Simulation summary

B2 C1 Te1 (space group #160), 2D sheet, 1 layer by r2SCAN+rVV10+SOC => DOS within ~0.2 eV of EF 0.162 states/eV per atom
Hf1 S3 Se1 Sn1 (space group #8) by vdW-DF-cx (remark: doubtful) => DOS within ~0.2 eV of EF 0.114 states/eV per atom
Ge2 Si2 Ta1 Ti1(110) surface (space group #22), 4.2 Å film by DFT (LDA) => DOS within ~0.2 eV of EF 0.402 states/eV per atom
Co1 Ru1(001) surface (space group #63), 9.8 Å film by DFT-PBEsol => DOS within ~0.2 eV of EF 1.331 states/eV per atom, electron spin polarization in an energy window around EF -4.69 %, maximum atom-resolved spin moment 1.331 Bohr magnetons
Co1 Cu1 Nb2 Sn2(11-20) surface (space group #156), 6.5 Å film by DFT-PBE => DOS within ~0.2 eV of EF 0.778 states/eV per atom
theta-TaN(11-20) surface (space group #187), 5.9 Å film by DFT-PBEsol => DOS within ~0.2 eV of EF 0.559 states/eV per atom
Fe1 Li1 P1(100) surface (space group #129), 3.7 Å film by DFT-PBEsol (remark: doubtful) => DOS within ~0.2 eV of EF 1.025 states/eV per atom
CdI2-type IrTe2 by DFT-PBE => DOS within ~0.2 eV of EF 0.620 states/eV per atom, average vF 5.258 10⁵ m/s